r2SCAN meta-GGA run on sodium tetratitanate (#165) finished: shear modulus G = 51 GPa, Young's modulus (Y) = 133 GPa
r2SCAN meta-GGA run on Zr3Tl2C2 (#166), (0001) facet (remark: on (0001), next to Tl) finished: activation barrier E_a for dissociative adsorption of H2(g) calculated with the r2SCAN functional = 1.2 eV, r2SCAN transition-state energy for H2 dissociation = 1.20 eV, r2SCAN dissociative adsorption energy of H2 (adjacent fragments) = 0.49 eV
PET-OMATPES scaled to r²SCAN, in a cluster expansion on structures that the potential relaxed and DFT didn't run on Heusler Co2NbAl (Fm-3m), pair: Al Nb (remark: or higher) finished: DFT-scaled disordering temperature from a machine-learning potential's cluster expansion = 4000 K, DFT-scaled temperature for complete loss of chemical long-range order from an MLIP cluster expansion (CE) = 4000 K
r2SCAN meta-GGA run on Ca2SnGeTe4 (R-3m), (01-18) surface finished: surface energy σ = 0.24 J m-2